First-principles data

## CoCp(CO)2 adsorbed on Si(100)-(2×1), with one NH2 and one H on each dimer, and every NH2 on the same side of the row, coverage 0.85 per nm², intact
r²SCAN+rVV10 results
remark: not checked against measurements
ΔE_ads (negative means binding): -0.59 eV

## HN(CH3)2 adsorbed on Al-terminated γ-TiAl(110)
RPBE//rev-vdW-DF2 results
remark: the same calculation in rev-vdW-DF2 missed its lab check
binding energy to the surface (negative if bound): -0.56 eV
formation energy w.r.t. CH4(g) + NH3(g) + H2(g): 1.64 eV

## benzotriazole adsorbed on α-cristobalite SiO2(101) with 2.4 OSiMe3 and 2.4 OH per nm², coverage 0.61 per nm², intact
rev-vdW-DF2//r²SCAN+rVV10 results
remark: not checked against measurements; distant slab atoms move, so it may depend on the cell's size; one of several forms of this termination
ΔE_ads (negative means binding): -0.97 eV

## Cu(acac)2 adsorbed on Al-terminated θ-CuAl2(001) precovered with 3.8 CH3 per nm², 1.83 nm² cell, acac: acetylacetonate
r²SCAN+rVV10//rev-vdW-DF2 results
remark: the same calculation in rev-vdW-DF2 missed its lab check on clean surfaces; the surface itself rearranges; it may split as it lands; the search may have missed a lower arrangement of the layer
binding energy to the surface (negative if bound): -4.88 eV

## tmeda adsorbed on Si-terminated NiSi2(111), tmeda: tetramethylethylenediamine
r²SCAN+rVV10//rev-vdW-DF2 results
remark: the same calculation in rev-vdW-DF2 missed its lab check
binding energy to the surface (negative if bound): -1.73 eV
formation energy w.r.t. CH4(g) + NH3(g) + H2(g): 4.75 eV

## EtSH adsorbed on amorphous Al2O3 with 7.2 OH per nm², coverage 0.90 × 10¹⁴ cm⁻², molecular state
rev-vdW-DF2//r²SCAN+rVV10 results
remark: not checked against measurements; one small patch, and a learned potential made the glass; the surface is metastable, as it has a lower form
ΔE_ads (negative means binding): -0.77 eV

## PH3 adsorbed on aminated monoclinic HfO2 (001) with surface densities of 3.8 bridging NH2 and 3.8 bridging OH per nm², coverage 0.95 × 10¹⁴ cm⁻², molecular state
HSE06-D3//r²SCAN+rVV10 results
remark: not checked against measurements; the surface is metastable, as it has a lower form
ΔE_ads (negative means binding): -0.59 eV

## SiHCl3 adsorption complex on clean Cu(111), coverage 1.14 × 10¹⁴ cm⁻², molecular state
vdW-DF2 results
remark: the same calculation in r2SCAN+rVV10 missed its lab check; at best metastable, as a reacted form is lower in r2SCAN+rVV10
ΔE_ads (negative means binding): -0.35 eV

## HCOOH on the bare (110) surface of rutile SnO2, coverage 0.78 × 10¹⁴ cm⁻², molecular state
ωB97M-V//r²SCAN+rVV10 results
remark: depends on the slab's thickness; at best metastable, as a reacted form is lower in r2SCAN+rVV10
ΔE_ads (negative means binding): -1.53 eV

## H adsorbed on a freestanding MoS2 monolayer, adsorbate loading of 0.72 per nm²
r²SCAN+rVV10 results
remark: not checked against measurements
ΔE_ads (negative means binding): -0.76 eV
energy of adsorption from half an isolated H2 molecule: 1.58 eV

## RuO4 adsorbed on bare cubic TaN(100), distorted, coverage 0.65 per nm², intact
rev-vdW-DF2 results
remark: the same calculation in r2SCAN+rVV10 missed its lab check; partly dissociated, with a bond stretched by over 18%; the thin slab distorts; the surface is metastable, as it has a lower form; a bond of the surface opens
ΔE_ads (negative means binding): -10.60 eV

## N2H4 over chlorinated rutile TiO2(110) bearing Cl at 2.6 nm⁻² in terminal and 2.6 nm⁻² in bridging sites, coverage 0.87 × 10¹⁴ cm⁻², molecular state
rev-vdW-DF2//r²SCAN+rVV10 results
remark: not checked against measurements; depends on the slab's thickness
ΔE_ads (negative means binding): -2.02 eV